Computed values

reaction NbCl5* → NbCl4* + Cl* on Si-terminated NbSi2(10-12) precovered with 3.3 N(CH3)2 per nm², supercell area of 1.53 nm² / RPBE//rev-vdW-DF2 (remark: the layer rearranges into a higher form than its reference, and a lower one may exist; the saddle has no imaginary mode on a rigid slab; the surface itself rearranges; the search may have missed a lower arrangement of the layer; the reactant is unbound in this method, so this means little) / activation barrier from the adsorbed reactant 0.23 eV
ZnO (zinc oxide), nitrogen–vacancy defect pair (NO–VZn), μ_tot(q = +3) = 0 μB, μ_tot(q = +2) = 1 μB, q = +2 in a metastable atomic configuration / DD-r2SCAN + one-dimensional multiphonon theory with HSE06 coupling (remark: it has rearranged away from the named sites; the same atoms are lower as another defect; one charge is never the lowest (negative U); from an extrapolated curve; such values missed their lab check badly, and real capture can be far faster) / direct multiphonon capture cross-section at 300 K (electron capture at charge +3) 2.4e-14 cm²
a shorted capacitor of polar (Pca21) Hf0.5Zr0.5O2 (001) between N-ended TiN(111) electrodes, 8 cation planes thick, ordered alloy, rock-salt TiN strained to fit the film, abrupt single-domain model, polarization counted from cubic fluorite, with 1/2 H added for each outermost cation at its top interface, polarized away from the top interface, at the interface that the polarization points toward / r2SCAN+rVV10 (remark: not checked against measurements; an electrode reconstructed; the film reconstructed here) / areal density of contacts from the film's Zr to the electrode's N 7.6 per nm² / shortest length of contacts from the film's Zr to the electrode's N 2.26 Å / mean length of contacts from the film's Zr to the electrode's N 2.53 Å / areal density of contacts from the film's Zr to the electrode's Ti 11.4 per nm² / shortest length of contacts from the film's Zr to the electrode's Ti 3.12 Å / mean length of contacts from the film's Zr to the electrode's Ti 3.47 Å
β-Si3N4(0001) surface with 6.0 OH groups and 6.0 NH groups per nm², etch step (*N)2(*NH)Si(OH) + HF(g) + H2O(g) → (*N)(*NH)SiF(OH) + *NH + H2O(g) (HF breaking the Si-N back bond (to *N), with H2O as the proton's relay), cell area 1.50 nm² / HSE06-D3(BJ)//r2SCAN+rVV10 with a ωB97M-V cluster correction (remark: not checked against measurements; a better way to the gas may need less; the surface is metastable, as it has a lower form) / desorption energy of the gaseous product 0.50 eV
OH-terminated β-Ga2O3(010) with 5.8 terminal and 5.8 bridging hydroxyls per nm², surface O atom (bonded to H and Ga, and to Ga of the adsorbate; 0.3 Å below the adsorbate-free surface's top heavy atom) beside the adsorbed product of the step O-GaMe2* + N2O → O-GaMe(OMe)* + N2 (earlier: GaMe3 binds at O-H and loses Me as CH4), 0.73 nm⁻² coverage / r2SCAN on r2SCAN+rVV10 geometries (remark: the product may have lower forms) / Bader charge of O (ground state) -1.34 e / Bader charge of O (with the core hole, counting its charge) -0.82 e
ordered Ga0.5Al0.5Sb (space group P-4m2), germanium atom occupying a gallium lattice site (GeGa), ordered structure, atoms exchanged with the bulk elements / rev-vdW-DF2 with HSE06 band edges (remark: not checked against measurements) / formation energy with Fermi level in mid gap 0.81 eV / most stable charge with Fermi level in mid gap 1 e
a shorted capacitor of polar (Pca21) Hf0.5Zr0.5O2 (111) between Pt(111) electrodes, 6 cation planes thick, ordered alloy, fcc Pt strained to fit the film, abrupt single-domain model, polarization counted from cubic fluorite, with 1/2 O removed for each outermost cation at its top interface, polarized toward the top interface / r2SCAN+rVV10 (remark: not checked against measurements; an electrode reconstructed; an electrode reconstructed in the reference capacitor) / shift of the top interface's electron barrier from the stoichiometric interface's -0.24 eV
amorphous phase of In-Ga-Zn-O with 2:3:1 cation stoichiometry, Ga atom (bonded to 5 O at 1.88 to 2.04 Å), melt-quench model no. 5, without defects / HSE06 on r2SCAN geometries (remark: such values missed their lab check; a learned potential made the glass) / quadrupole coupling C_Q of ⁷¹Ga 24.7 MHz
a 5-atom Pd cluster on Ir(111), lowest form found, unreacted with the surface / RPBE (remark: the same calculation in r2SCAN+rVV10 missed its lab check; this method wrongly makes the bulk metal magnetic) / energy per atom relative to the bulk metal 0.00 eV
gaseous SnF2Br2, name: dibromodifluorotin / binary-encounter-Bethe (BEB) theory on G0W0 levels//ωB97X-D3(BJ) (remark: this method missed its lab check) / peak total electron-impact ionization cross section 12.8 Å²
m-hafnium oxide, calcium–hydrogen defect pair (Ca_{Hf}–H_{i}), μ_tot(q = +1) = 0 μB, μ_tot(q = 0) = 1 μB, q = 0 in a metastable atomic configuration / HISS (remark: one charge is never the lowest (negative U); the host also self-traps holes; such values missed their lab check) / vertical photoionization energy (hole release from charge +1) 6.42 eV
the reaction SiH4* → SiH3* + H* on Ni/Si-terminated NiSi(111) precovered with 8.6 CO per nm², 1.16 nm² cell / harmonic transition-state theory on RPBE//rev-vdW-DF2 (remark: the surface itself rearranges; the layer rearranges into a higher form than its reference, and a lower one may exist; the barrier may be too low, as DFT didn't follow the whole path) / log10 of the backward rate constant in s⁻¹ (300 °C, per site at unit coverages) -5.4 / log10 of the reaction probability per collision from the gas (300 °C, if the layer doesn't block it) -19.9
H-saturated Si(100)-2×1 (two H per dimer, one on each Si), reaction Si-H* + Al2Me6 → Si-Al2Me5* + CH4 (ligand exchange on a hydrogen-ended surface), cell area 1.18 nm² / transition-state theory on HSE06-D3(BJ)//r2SCAN+rVV10 with a ωB97M-V cluster correction (remark: not checked against measurements) / log10 of the rate constant of crossing the barrier in s⁻¹ (from the adsorbed state, 100 °C) -12.4 / log10 of the rate constant of crossing the barrier in s⁻¹ (from the adsorbed state, 200 °C) -7.1 / log10 of the rate constant of crossing the barrier in s⁻¹ (from the adsorbed state, 300 °C) -3.6 / log10 of the rate constant of crossing the barrier in s⁻¹ (from the adsorbed state, 400 °C) -1.2
Zn4SeS3 (space group P-43m), La on Zn's site, an ordered alloy / HSE06 hybrid DFT / distance from the La atom to its nearest neighbour, S (charge +1) 2.69 Å / displacement of the La atom from the lattice site (charge +1) 0.42 Å
amorphous phase of In-Ga-Zn-O with 2:1:1 cation stoichiometry, hydroxyl's H at an O vacancy holding two H (charge +2) / LAK on r2SCAN geometries (remark: such values missed their lab check, which had only other elements; a learned potential made the glass; some sites include a lasting rearrangement of the glass) / size of the quadrupole coupling C_Q of ²H (mean over 8 sites) 0.238 MHz / size of the quadrupole coupling C_Q of ²H (lowest of 8 sites) 0.174 MHz / size of the quadrupole coupling C_Q of ²H (highest of 8 sites) 0.291 MHz / scatter (1σ) of the size of the quadrupole coupling C_Q of ²H (over 8 sites) 0.043 MHz
bare (110) surface of NiAl, ordered monolayer of the alkyne C10H18 (R-C≡CH → RCC* + ½ H2, R = octyl) / BEEF-vdW on rev-vdW-DF2 geometries (remark: not checked against measurements; a small difference, which magnifies errors) / reaction energy per added molecule (on going from 3.46 to 4.33 per nm², negative if favourable) -2.5 eV
hydroxyl-covered (0001) face of alpha-Al2O3 with 15.3 bridged OH groups/nm², band of the O-H stretch of OH bonded to two Al (mixed with the O-H stretch of weakly hydrogen-bonded OH bonded to two Al; one mode per cell) at the reacting site before the step O-H* + (O)2MoF4* → (O)3MoF3* + HF (earlier: MoF6 binds at O-H and loses F as HF, then the grafted group loses F as HF to another O-H), 1.4 nm² surface cell / r2SCAN+rVV10 / mean length of the stretching bonds 0.962 Å / Cartesian force constant between the bond's two atoms (along the bond) 49.0 eV/Å²
a Ga dangling bond (backed by three N) with added NH2 near the interface of Al2SiO5 on GaN(0001), 0.8 Å into the GaN from interface 1, the Ga face, (0001), of GaN against Al2SiO5 / HSE06 hybrid DFT (remark: one site in one model; the passivant also bonds to other atoms) / net spin moment (charge state +2) 0.00 μB
aqueous conversion of [NbO(H2PO4)2(OH)(H2O)2] (distorted octahedral, singlet, ligand bound by 2 phosphoryl O, protonated at phosphoryl O ×4) to [NbO(H2PO4)(H3PO4)(OH)2(H2O)] (octahedral, singlet, ligand bound by 2 phosphoryl O, protonated at phosphoryl O ×5), balanced by liquid water; ligand, in any protonation state: phosphate / r2SCAN-D4/SMD//B3LYP-D4 with no outer waters (remark: not checked against measurements) / standard Gibbs energy change at 25 °C 1.3 kJ/mol
regular Hf atom (as a self-trapping site) near the interface of amorphous HfO2 on amorphous InGaZn4O7, a-HfO2 side, 0.6 Å from interface 1, site with 5 O nearest neighbors / HSE06 hybrid DFT (remark: one site in one model; shallow levels aren't counted) / stable charge across the gap of amorphous InGaZn4O7 0.00 e
wurtzite-structure ZnO containing 16.7 at.% lithium and 16.7 at.% gallium relative to total cations, zero stress, single Zn32Li8Ga8O48 SQS, lowest-energy unconstrained switching path found, 48 f.u. reversed / r2SCAN meta-GGA (remark: not checked against measurements) / switching barrier 48.8 meV per formula unit
HCHO* → CH2* + O* on Mo(110) precovered with 1.7 C6H6/nm², supercell area of 1.75 nm² / harmonic transition-state theory on rev-vdW-DF2 (remark: this method missed its lab check on clean surfaces' barriers; any barrier to entering the layer is left out) / log10 of the reaction probability per collision from the gas (300 °C, if the layer doesn't block it) 0.0
surface reaction Si2H6* → SiH3SiH2* + H* on the silicon-terminated (111) face of C54-phase TiSi2 at an initial C6H6 coverage of 1.7 per nm², supercell area of 1.82 nm² / rev-vdW-DF2 (remark: this method missed its lab check on clean surfaces' barriers) / reverse activation barrier from the separately adsorbed products 0.37 eV / energy of the transition state relative to the gas-phase reactant -0.59 eV
cubic Sc2O3 (space group Ia-3), Zr on Sc's site next to interstitial H, in its lowest form at each charge / DD-r2SCAN (remark: not checked against measurements) / lowest principal value of the elastic dipole (positive if it expands the crystal) (charge 0) 3.5 eV / middle principal value of the elastic dipole (positive if it expands the crystal) (charge 0) 4.4 eV / highest principal value of the elastic dipole (positive if it expands the crystal) (charge 0) 6.4 eV
homogeneous gas-phase protolytic reaction between SiH2Br2 and H2 producing SiH3Br and HBr / CCSD(T)//ωB97X-D3(BJ) (remark: the same calculation in ωB97M-V missed its lab check on activation energies; its basis overbinds saddles with such heavy atoms, so the barrier is probably too low) / activation enthalpy at 298 K (from separated reactants, singlet path) 216.0 kJ/mol
InGaZnO4 (R3m) with V on 11.1% of the Zn sites (1.4×10²¹ cm⁻³), crystal with Ga and Zn in separate layers, periodic array of neutral dopants, at the undoped r2SCAN lattice, no spin-orbit coupling / HSE06 on r2SCAN geometries (remark: not checked against measurements) / shift of the valence band edge on doping (aligned at the host's cores) -0.162 eV / spectral weight kept by the valence band edge 64 % / share of the valence band edge on V 0.5 % / shift of the conduction band edge on doping (aligned at the host's cores) -0.134 eV / spectral weight kept by the conduction band edge 99 % / share of the conduction band edge on V 0.6 %
oxygen interstitial near the interface between monoclinic HfO2(001) and amorphous SiO2, 5.1 Å into the monoclinic HfO2 from interface 2, bonded to 3 Hf + 1 O at charge +2, bonded to 3 Hf at charge -2 / HSE06 hybrid DFT (remark: one site in one model; a metastable level; the defect moves or rebonds away from this site; this method missed its lab check; includes rebonding) / vertical level above valence band of monoclinic HfO2 (charge +1 to 0) 2.64 eV / relaxation energy after the vertical transition (charge +1 to 0) 1.83 eV / mass-weighted displacement ΔQ between the charge states (+1/0) 17.9 amu^½ Å
MoP (molybdenum phosphide) (space group P-6m2), vacancy-assisted bismuth migration, at a P lattice site with a paired P vacancy, rich limits bounded by the pure elements or by spontaneously forming vacancies, no competing compounds included / r2SCAN meta-GGA (remark: this method missed its lab check; diffusion in real samples may be far faster) / activation energy of diffusion with equilibrium vacancies (Mo-rich) 4.24 eV / activation energy of diffusion with equilibrium vacancies (P-rich) 5.65 eV
layered hexagonal AlN alloyed with Ca and Zr (16.7% and 16.7% of the cation sublattice, respectively), flat layers imposed, in-plane lattice fixed to that of wurtzite (0001) at -1% biaxial strain, one Al32Ca8Zr8N48 special quasirandom structure / DFT (PBEsol) (remark: not checked against measurements) / lattice constant a 3.277 Å / lattice constant c 4.686 Å
interstitial O near the interface of orthorhombic Hf0.5Zr0.5O2(100) on amorphous SiO2, 1.2 Å into the amorphous SiO2 from interface 1, bonded to 1 O + 1 Si at charge +2, bonded to 1 Hf + 1 Si at charge -2 / HSE06 hybrid DFT (remark: one site in one model; a metastable level; not converged with the cell's size; this method missed its lab check) / transition level above valence band of orthorhombic Hf0.5Zr0.5O2 (-1/-2) 1.96 eV / transition level below conduction band of orthorhombic Hf0.5Zr0.5O2 (-1/-2) 3.61 eV / transition level above valence band of amorphous SiO2 (-1/-2) 2.49 eV / transition level below conduction band of amorphous SiO2 (-1/-2) 4.98 eV
cubic yttrium oxide, nitrogen–silicon defect pair (NO–SiY), charge +3, spin 1/2, on the Y site with 6 O at a mean 2.28 Å, about C1 symmetry, nucleus: Y with 6 O at 2.17 to 2.66 Å, 3.48 Å from the atom with the most spin / DD-PBE0 on HSE06 geometries / net spin on the atom (in its Voronoi cell) 0.004 electrons
monolayer of MoS2, one impact of a neutral 50 eV Ar atom, incident at 75° from the normal, on a line that passes 1.74 Å from S at the top and 1.81 Å from S at the top, slab at 0 K / r2SCAN molecular dynamics (remark: not checked against measurements; the error in the total energy is over a tenth of the energy lost; one trajectory, not a mean) / kinetic energy of the reflected Ar 46.73 eV / share of its energy that the reflected Ar keeps 93.5 %